Calculated properties

[vdW-DF2] LaAgOSe (space group P4/nmm): elastic constant C13 = 39.80 GPa, elastic constant C33 = 73.45 GPa, elastic constant C44 = 22.02 GPa, Poisson's ratio (Hill average) = 0.299, longitudinal speed of sound in a polycrystal = 3.896 km/s, transverse speed of sound in a polycrystal = 2.084 km/s
[r²SCAN+rVV10] orthorhombic Mn2RhB2 (space group Cmmm): net magnetic moment = 1.3 μB/atom
[PET-OMat-S+D3(BJ) (machine-learned potential)] orthorhombic ordered AlP0.5Sb0.5 (space group Pmc21), -1% equibiaxial strain in (001): energy relative to the unstrained cell = 2.330 meV/atom, mean in-plane stress, positive in tension = -1.565 GPa
[PET-MAD-S 1.6 (machine-learned potential)] hexagonal ZrTaAlC (space group P63mc): volume = 16 Å³/atom
[PET-OMat-S (machine-learned potential)] monoclinic Ta2Nb2W4BC3 (space group Cm): transverse speed of sound in a polycrystal = 2.921 km/s, elastic Debye temperature = 408.4 K
[MS0] tetragonal TaPd2Al (space group P4/mmm): density of states within about 0.2 eV of the Fermi level = 0.599 states/eV per atom, mean Fermi velocity = 5.390 10⁵ m/s
[PBEsol] hexagonal Hf2ZnN (space group P63/mmc): volume = 15 Å³/atom
[PET-MAD-S 1.6 (machine-learned potential)] cubic Ca3SbBr3 (space group Pm-3m): lowest optical phonon at the zone centre (negative if imaginary) = 47.35 cm⁻¹, mean lattice thermal conductivity at 300 K = 2.433 W/(m K), mean lattice thermal conductivity at 300 K with a single isotope of each element = 2.457 W/(m K)